Simulation summary

## Fm-3m Pt(100) on Fm-3m Fe3Si(110), fit 3
r²SCAN+rVV10 results
work of separation: 5.23 J/m2
minimum distance across the interface d_min: 2.45 Å
contact potential difference: 1.03 eV